## cubic Ag(111) on orthorhombic CsS(011)
r²SCAN+rVV10 results
minimum interfacial distance: 3.00 Å
interface dipole: 2.10 eV

## orthorhombic Ga(001) on cubic SiGe(110)
r²SCAN+rVV10 results
minimum interfacial distance: 2.37 Å
interface dipole: -0.805 eV

## P6222 CrSi2(10-10) on Fm-3m KCl(110)
r²SCAN+rVV10 results
minimum interfacial distance: 2.32 Å

## cubic TiIr3(100) on tetragonal InGaAs2(001) [zincblende (100)]
r²SCAN+rVV10 results
minimum interfacial distance: 2.47 Å
interface dipole: 0.607 eV

## tetragonal FePt(101) on tetragonal MgF2(101)
r²SCAN+rVV10 results
minimum interfacial distance: 2.04 Å
interface dipole: 0.413 eV

## cubic NiSi2(111) on monoclinic NdNbO4(22-1)
r²SCAN+rVV10 results
minimum interfacial distance: 1.68 Å
interface dipole: 1.15 eV

## cubic Pt(110) on orthorhombic LaAsTe(001)
r²SCAN+rVV10 results
minimum interfacial distance: 2.56 Å
interface dipole: 1.67 eV

## W(110) (Im-3m) on monoclinic LiTa3O8(110)
r²SCAN+rVV10 results
minimum interfacial distance: 2.06 Å
interface dipole: -0.640 eV

## Fm-3m LaSb(100) on Fm-3m BaS(100)
r²SCAN+rVV10 results
minimum interfacial distance: 3.11 Å
interface dipole: 1.48 eV

## cubic Al(111) on trigonal SrSb2O6(10-11)
r²SCAN+rVV10 results
minimum interfacial distance: 1.79 Å
interface dipole: -0.227 eV

## P4/mmm PdHg(111) on F-43m CdSe(110)
r²SCAN+rVV10 results
minimum interfacial distance: 2.44 Å
interface dipole: -0.316 eV

## tetragonal ZrO2(001) on SiO2(001) (P41212)
r²SCAN+rVV10 results
minimum interfacial distance: 1.64 Å
interface dipole: -1.55 eV